Simulation summary

We ran r2SCAN meta-GGA on LiSrPdP2 (lithium strontium palladium phosphide) (space group I-4m2) and found that its EFG asymmetry parameter η at the P site is 0.85.
When Ni2Pd3Pt3 (space group Immm) is calculated with r2SCAN meta-GGA, the average Bader volume of Ni is 10.0 Å3, the average Bader volume of Pd is 14.2 Å3 and the average Bader volume of Pt is 16.7 Å3.
We ran r2SCAN+rVV10 on Rb2RaBr4 (rubidium radium bromide) (space group I-42d) and found that its theoretical lowest direct bandgap is 4.86 eV and its theoretical energy gap including spin-orbit interaction is 4.71 eV.
We ran r2SCAN+U on CrSnMoO6 (chromium tin molybdenum oxide) (space group P4_2nm) and found that its conduction-band density-of-states effective mass is 5.9 m0, its effective density of states at the conduction band edge at 300 K is 3.6e+20 cm⁻³, its energy of the next same-spin conduction band above the lowest conduction band is 0.00 eV, its E_CBM(opposite spin) − E_CBM is 0.83 eV, its hole effective mass is 3.1 m0 and its hole DOS effective mass is 5.2 m0.
When Au2InAl intermetallic (space group P2_1/m) is calculated with r2SCAN meta-GGA, the volume-normalized absorption cross section of a small nanosphere in water (400–700 nm) is 11 μm²/μm³ and the volume-normalized absorption cross section of a small nanosphere in water (700–1350 nm) is 2.6 μm²/μm³.
When Ba2Au4Ge5 (barium gold germanide) (space group Fmmm) is calculated with r2SCAN meta-GGA, the wavelength of the reflectance dip is 450 nm and the dip reflectance is 49 %.
When SrAg3F12 (strontium silver fluoride) (space group R-3c) is calculated with r2SCAN meta-GGA, the net magnetization is 0.053 T and the spin polarization at the Fermi level is -99 %.
When RhPtZn3Sn2 intermetallic (space group P6_3/mmc) is calculated with r2SCAN meta-GGA, the real part of the dielectric function at 633 nm is -2.2 and the imaginary part of the dielectric function at 633 nm is 15.
When La14MgSn intermetallic (space group P4/mmm) is calculated with r2SCAN meta-GGA, the cell volume per atom is 35 Å3/atom.
When Mg2Zr3PdPt2Al (space group Amm2) is calculated with r2SCAN meta-GGA, the modulus of the palladium nuclear quadrupole coupling e²Qq/h is 76.6 MHz, the highest nuclear quadrupole resonance frequency of palladium is 22.4 MHz, the electric field gradient (EFG) Vzz at aluminum nuclei is 0.57 ×10²¹ V/m², the EFG asymmetry parameter η at the Al site is 0.71, the modulus of the aluminum nuclear quadrupole coupling e²Qq/h is 2.02 MHz and the highest nuclear quadrupole resonance frequency of aluminum is 0.561 MHz.
When SrPdF4 (strontium palladium fluoride) (space group I4/mcm) is calculated with r2SCAN shifted to the HSE06 gap, the photon energy at which the direct absorption coefficient reaches 1 μm⁻¹ is 3.91 eV, the theoretical excess of the optical onset over the energy gap is 0.30 eV, the photon energy at which the direct absorption coefficient reaches 10 μm⁻¹ is 7.15 eV, the direct contribution to the absorption coefficient at 589 nm is 0.00 per μm and the η_max of an ideal 0.5 μm thick solar cell (direct transitions only) is 0.2 %.
We ran HSE06 hybrid DFT on SrSnF6 (strontium tin fluoride) (space group R-3) and found that its theoretical bandgap energy is 8.1 eV.
When NaScBr3 (sodium scandium bromide) (space group P-1) is calculated with r2SCAN+rVV10, the energy separation to the next valence band of the same spin is 0.02 eV.
We ran r2SCAN+rVV10 on Na3Pb2TaSe6 (sodium lead tantalum selenide) (space group C2/m) and found that its energy above the convex hull is 8 meV atom⁻¹, its cohesive energy Ec is 3.84 eV atom⁻¹, its crystallographic density Dx is 6.23 g cm⁻³ and its spin-orbit-corrected formation energy per atom is -0.953 eV atom⁻¹.
When NaBiF4 (space group P4/mmm) is calculated with r2SCAN meta-GGA, the hole effective mass in the ab plane is 4.0 m0 and the effective hole mass along the crystallographic c axis is 3.1 m0.
When Ta4Ga2N (tantalum gallium nitride) (space group Pbam) is calculated with r2SCAN meta-GGA, the real part of the dielectric function at 633 nm is 5.9 and the imaginary part of the dielectric function at 633 nm is 22.